Simulation summary

| Compound | System | Method | Remark | Result |
|---|---|---|---|---|
| non-crystalline SiO2 carrying 4.1 Si-CH3 moieties per nm² | etch step (*O)3Si(CH3) + HF(g) → (*O)3SiF + CH4(g) (HF replacing CH3), reaction site: Si, initial bonds to O: 1.61, 1.64 and 1.66 Å, to C: 1.84 Å, bond broken: 1.84 Å, cell area: 1.45 nm² | r2SCAN+rVV10 | one patch of a glass that a learned potential made; one site of one small amorphous model | HOMO level of the slab before the etch step (E_vac = 0) -7.25 eV; energy of the lowest unoccupied state of the initial slab, referenced to vacuum -1.11 eV; change in outward dipole moment per cell from the initial surface to the transition state 0.19 e Å |
| Si(111), with one H on each top Si atom | etch step (*Si)3Si(OH) + H2O(g) + H2O(g) → (*Si)2Si(OH)2 + *SiH + H2O(g) (H2O breaking the Si-Si back bond, with a second H2O as the proton's relay), 1.15 nm² cell | r2SCAN+rVV10 | its k-points omit Γ, so the gap may be too wide | HOMO level of the slab before the etch step (E_vac = 0) -4.98 eV; energy of the lowest unoccupied state of the initial slab, referenced to vacuum -3.56 eV; position of the slab's highest occupied electronic level after the step and loss of any gaseous product (vacuum level set to zero) -5.02 eV |